DFT results

At the PBE0@PBE level, the (010) surface of Ca2ZrSnS6 (P21/c) (10.5 Å film) shows an EA of 4.5 eV.

At the r2SCAN meta-GGA level, SnGeSi<sub>4</sub> (1 0 0) (I-4m2) (4.0 Å film, hydrogen-capped) shows an EA of 3.1 eV.

At the r2SCAN meta-GGA level, NaSO<sub>2</sub>Br (0 1 0) (P2<sub>1</sub>/m) (5.5 Å film) shows an EA of 4.4 eV.

According to HSE06 hybrid DFT, the (101) surface of Ba3Y2O6 (I4/mmm) (8.5 Å film) has an EA of 1.1 eV.

According to HSE06 hybrid DFT, Al<sub>2</sub>WO<sub>6</sub> (11-20) (P-31m) (4.8 Å film) has an EA of 3.9 eV.

At the r2SCAN meta-GGA level, CdInAsS (11-20) (R3m) (6.3 Å film) shows an EA of 4.1 eV.

According to r2SCAN meta-GGA, the (001) surface of SrAuP (P213) (13.1 Å film) has an EA of 3.5 eV.

At the GGA-PBEsol level, YInSe<sub>3</sub> (0 1 0) (P2<sub>1</sub>/m) (4.1 Å film) shows an EA of 4.1 eV.

According to r²SCAN+rVV10, the (100) surface of FeSeO4 (Pmn21) (11.9 Å film) (remark: not the ground state) has an EA of 4.6 eV.

According to GGA-PBEsol, Pb<sub>2</sub>SeTe (1 0 0) (Pmn2<sub>1</sub>) (6.8 Å film) has an EA of 4.1 eV.

According to HSE06 hybrid DFT, a thin film exposing the (11-20) face of LiSn<sub>3</sub>BiTe<sub>5</sub> (about 9 Å thick (on the ordered crystal's own axes)) has an EA of 3.8 eV.

At the DFT-LDA level, a (110) film of BaPdTe (about 11 Å thick (on the ordered crystal's own axes), with Ca for the outermost Ba) shows an EA of 3.4 eV.

According to HSE06 hybrid DFT, Cs<sub>2</sub>PoCl<sub>2</sub>Br<sub>4</sub> (1 0 1) (I4/mmm) (12.5 Å film) has an EA of 3.2 eV.

At the r2SCAN meta-GGA level, Hg<sub>5</sub>S<sub>3</sub>Se<sub>2</sub> (1 0 0) (C2) (4.7 Å film) shows an EA of 3.6 eV.

According to HISS, strontium molybdate (0 0 1) (P2<sub>1</sub>/c) (3.5 Å film) has an EA of 2.2 eV.

At the HISS+SOC level, the (010) surface of ZnSnAsSb (Cc) (8.6 Å film) shows an EA of 4.3 eV.

At the HSE06 hybrid DFT level, an atomically thin sheet of V<sub>2</sub>Se<sub>3</sub> (remark: doubtful: the k-points may have missed a band edge, or a crossing of bands) shows an EA of 5.1 eV.

According to r²SCAN+rVV10, Zr<sub>2</sub>NiS<sub>4</sub> (0 1 0) (Cm) (9.1 Å film) has an EA of 4.4 eV.

According to HSE12s, AgHS (1 1 0) (Ama2) (4.3 Å film) has an EA of 2.3 eV.

According to GGA-PBEsol, the (010) surface of Rb2SnZn2Te4 (C2/m) (4.4 Å film) has an EA of 2.9 eV.

According to HISS, an atomically thin sheet of HPbOI (C2/m) (3 layers) has an EA of 3.3 eV.

At the HSE06 hybrid DFT level, Hg<sub>4</sub>ZnSe<sub>2</sub>Te<sub>3</sub> (1 0 0) (Imm2) (8.9 Å film) shows an EA of 4.3 eV.

According to WC, the (110) surface of In2AlAs3 (C2221) (5.6 Å film) (remark: doubtful: the cells may differ in a second way, such as a distortion that only some of them made, so their differences needn't come from the stated change) has an EA of 3.8 eV.

At the r²SCAN+D3(BJ) level, the (0001) surface of CaSn2Bi2 (R-3m) (8.9 Å film) shows an EA of 3.6 eV.